Simulation summary

## Ag2Cu3 (P4_2/m), neutral antisite Ag on the Cu sublattice (Ag_Cu) (next to 6 Ag and 6 Cu), calculated in a cell of 30 atoms
DFT-PBEsol results
density of states within about 0.4 eV of the Fermi energy: 0.281 states/eV per atom

## FeAlGe (P42/mmc), Ga substituting for Al, 25% Ga
PBEsol+DMFT results
largest lasting magnetic moment of any d shell in the paramagnetic regime: 0.261 μ_B
maximum instantaneous local moment of a d shell: 1.679 μ_B

## TaV2Ru (F-43m), neutral Ta vacancy (Vac_Ta), calculated in a cell of 32 atoms
r2SCAN+SOC results
density of states within about 0.4 eV of the Fermi energy: 0.863 states/eV per atom

## La2CuO4 (Cmce), S-on-O substitution (S_O) (6-fold site), 1 out of 16
r2SCAN+D3(BJ) results
substitution energy: 3.5 eV

## Zr5Sn3P (P6_3/mcm), Cd-on-Sn substitution (Cd_Sn), 1 out of 12
DFT-r2SCAN results
substitution energy: 1.5 eV

## CrTe2I (C2/m), 2D sheet, layer count 2
DFT (LDA) results
maximum atom-resolved spin moment: 3.493 μ_B

## Sc5SiS4 (I4/m)
MACE-MPA-0 (machine-learned potential) results
c44: 46.02 GPa
polycrystalline Poisson's ratio ν (Hill average): 0.214
longitudinal sound velocity v_l (polycrystalline): 7.077 km s⁻¹
speed of sound (shear waves, polycrystal): 4.268 km s⁻¹
Debye temperature from elastic wave velocities: 534.9 K

## CaMg14Hf (P-6m2), Sn-on-Mg substitution (Sn_Mg) (next to 2 Ca and 10 Mg), 1 out of 28
r2SCAN+SOC results
remark: doubtful: it includes the strain energy of another functional's geometry
substitution energy: -0.9 eV

## SrPdNiZn (R3m), neutral antisite Pd on the Ni sublattice (Pd_Ni), calculated in a cell of 32 atoms
DFT-PBEsol results
density of states within about 0.4 eV of the Fermi energy: 0.489 states/eV per atom

## LiCaBi (010) (Pnma), d_slab = 11.7 Å
DFT-HSE06 results
VBM depth below vacuum: 3.5 eV

## LiNbO3 (Pm), N-on-O substitution (N_O) (2-fold site), 1 out of 18
N12 results
remark: doubtful
calculated widest gap in the density of states around E_F: 0.544 eV
experiment: undoped LiNbO3 (R3c): optical gap 3.78 eV (single crystal, indirect, non-reduced crystal, optical absorption)

## Zn3STe2 (Imm2)
DFT-r2SCAN results
conduction-band effective mass: 0.14 mₑ

## cubic TlMnCl3, neutral Tl vacancy (V_Tl), vs. pure elements, 30 atoms/cell
DFT-PBEsol results
formation energy: 1.8 eV

## CaIrGa4 (Pmma)
vdW-DF results
density of states within about 0.4 eV of the Fermi energy: 0.254 states/eV per atom

## Sr6PtBi2 (P-62m)
PET-OMat-S (machine-learned potential) results
c44: 16.72 GPa
polycrystalline Poisson's ratio ν (Hill average): 0.272
longitudinal sound velocity v_l (polycrystalline): 2.891 km s⁻¹
speed of sound (shear waves, polycrystal): 1.618 km s⁻¹
Debye temperature from elastic wave velocities: 160.7 K

## Co7Ni (Immm)
DFT-PBEsol results
density of states within about 0.4 eV of the Fermi energy: 1.118 states/eV per atom
spin polarization near the Fermi level: -62.48 %
maximum atom-resolved spin moment: 1.666 μ_B